{"formula": "CoO4Sb (110)", "sg": "Imma", "case": "film thickness 4.2 Å", "xc": "HSE03", "electron affinity [eV]": 4.68}
{"formula": "MgCdSe2", "sg": "R3m", "case": "(11-20) surface, 4.3 Å film", "xc": "HSE06@PBE", "electron affinity [eV]": 3.38}
{"formula": "ordered Hf0.25Zr0.75Se2", "sg": "P-3m1", "case": "two-dimensional structure, 3L", "xc": "HSE06@PBE", "electron affinity [eV]": 4.85}
{"formula": "ordered GaAs0.8Sb0.2 (11-20)", "sg": "R3m", "case": "film thickness 6.2 Å", "xc": "PBE", "electron affinity [eV]": 4.62}
{"formula": "Na4ZnCdS4", "sg": "I222", "case": "(001) surface, 5.4 Å film", "xc": "HSE06@PBE", "electron affinity [eV]": 2.38}
{"formula": "BiO4Sb (010)", "sg": "Cmmm", "case": "film thickness 3.7 Å", "xc": "PBE", "electron affinity [eV]": 5.53}
{"formula": "CuPt-ordered Ga0.5Al0.5As (11-20)", "sg": "R3m", "case": "film thickness 4.1 Å", "xc": "MS2", "electron affinity [eV]": 3.68}
{"formula": "TiO2(B)", "sg": "C2/m", "case": "(100) surface, 5.9 Å film", "xc": "PBE", "electron affinity [eV]": 4.56, "measured": "TiO2 (phase not stated): electron affinity = 4.1 eV (from conduction band minimum versus vacuum)"}
{"formula": "Sc2AlN3", "sg": "Cmc21", "case": "(100) surface, 16.0 Å film", "xc": "PBE", "electron affinity [eV]": 1.34}
{"formula": "SSeW", "sg": "Cm", "case": "two-dimensional structure, 1 layer thick", "xc": "HSE06@PBE", "remark": "doubtful", "electron affinity [eV]": 3.33}
{"formula": "Cs2FI (11-20)", "sg": "R-3m", "case": "film thickness 9.6 Å", "xc": "PBEsol", "electron affinity [eV]": 0.94}
{"formula": "GaLiS2 (100)", "sg": "Pmn21", "case": "film thickness 17.1 Å", "xc": "PBEsol", "electron affinity [eV]": 3.93}